crystal & system & functional & remark & harmonic freq. (intensity-weighted avg.) [cm^-1] \\
\hline
α-cristobalite SiO2(101) with 4.9 single silanols per nm² & band of the antisymmetric deformation of CH3 bonded to C (2 modes per cell) at the reacting site after the step O-H* + Hf(MeCp)2Me(OMe) → O-Hf(MeCp)Me(OMe)* + MeCpH, 1.6 nm² cell & rev-vdW-DF2 & such values missed their lab check in r2SCAN+rVV10; the product may have lower forms & 1441 \\
NH$_{2}$/NH-terminated β-Si$_{3}$N$_{4}$(0001) (6.0 NH$_{2}$ nm⁻², 6.0 NH nm⁻²) & band of the Si-N stretch of NH2 bonded to Si (mixed with the motion of the slab's own bonds; 7 modes per cell) at the reacting site before the step N-H* + MoF6 → N-MoF5* + HF, computational cell 1.5 nm² in area & PBEsol & such values missed their lab check in r2SCAN+rVV10; other bonds also changed, which the equation doesn't show & 822 \\